[r2SCAN] chalcopyrite zinc tin antimonide: formation energy per atom = -0.11 eV/atom
[WC] MoTi2Zr (P4/mmm): formation energy per atom = -0.04 eV/atom
[r2SCAN] AlMo2Ti3 (P4/mmm): formation energy per atom = -0.25 eV/atom
[PET-OMat-S (machine-learned potential)] CrPd2 (P2_1/m): formation energy per atom = -0.01 eV/atom
[rev-vdW-DF2] Nb3S2Te4 (P3m1): formation energy per atom = -0.64 eV/atom
[r2SCAN] Hf2NbO8Zr (P-42m): formation energy per atom = -3.52 eV/atom
[PBEsol] Co2FeGe2Mn (Pmc2_1): formation energy per atom = -0.18 eV/atom
[HSE06] N3Ti4 (Cmmm) (remark: doubtful: it includes the strain energy of another functional's geometry): formation energy per atom = -1.71 eV/atom
[PBEsol] As3Br2NaO4 (Amm2): formation energy per atom = -1.12 eV/atom
[LDA] Co6Pd2SbSn3 (Pmm2) (remark: doubtful: it includes the strain energy of another functional's geometry): formation energy per atom = -0.01 eV/atom
[r²SCAN+rVV10] TiNiAl4 (F222): formation energy per atom = -0.24 eV/atom
[PET-MAD-S 1.6 (machine-learned potential)] AgHfZr (P4/nmm): formation energy per atom = -0.10 eV/atom
[RPA@r²SCAN] Ru3Ti5 (P4/mmm): formation energy per atom = -0.56 eV/atom
[r2SCAN] MgCoPI (Pmm2): formation energy per atom = -0.36 eV/atom
[OFR2] S4Te3Y4 (C2/m) (remark: doubtful: it includes the strain energy of another functional's geometry): formation energy per atom = -1.88 eV/atom
[PET-OMat-S (machine-learned potential)] As4Lu3Zr (Cmmm): formation energy per atom = -1.37 eV/atom
[r²SCAN+D4] C26H16O2 (P2/c): formation energy per atom = -0.09 eV/atom
[r2SCAN] Ag2CuPS4 (Ama2): formation energy per atom = -0.30 eV/atom
[PBEsol] potassium hexafluorotantalate(V) (KTaF6) (P4_2/mcm): formation energy per atom = -3.27 eV/atom
[r2SCAN] SrCa2Te3 (P-3m1): formation energy per atom = -1.96 eV/atom
[RPA@r²SCAN] Au4Pb (I4/mmm): formation energy per atom = 0.30 eV/atom
[optB86b-vdW] ReS3SeW (P3m1) (remark: doubtful: it includes the strain energy of another functional's geometry): formation energy per atom = -0.58 eV/atom
[r2SCAN] Co2HfMoSi4 (Pmmm): formation energy per atom = -0.21 eV/atom
[PET-OMat-S (machine-learned potential)] CoY (P6_3/mmc): formation energy per atom = -0.15 eV/atom
[PET-MAD-S 1.6 (machine-learned potential)] RbLiSnF6 (P312): formation energy per atom = -2.99 eV/atom
[PBEsol] AgIn4Pt2 (R-3m): formation energy per atom = -0.33 eV/atom
[r2SCAN] SeSn3Te2 (C2/c): formation energy per atom = -0.29 eV/atom
[RPA@r²SCAN] AuBa2N (R3m): formation energy per atom = -0.62 eV/atom
[LDA] Mg2GeSe4 (Fd-3m) (remark: doubtful: it includes the strain energy of another functional's geometry): formation energy per atom = -0.73 eV/atom
[PBEsol] ScGa6As7 (R3m): formation energy per atom = -0.36 eV/atom
[LDA] GeIr3Ni2Si4 (Amm2) (remark: doubtful: it includes the strain energy of another functional's geometry): formation energy per atom = -0.34 eV/atom
[r²SCAN+rVV10] B4Ga2N5Sb (P3m1): formation energy per atom = 0.17 eV/atom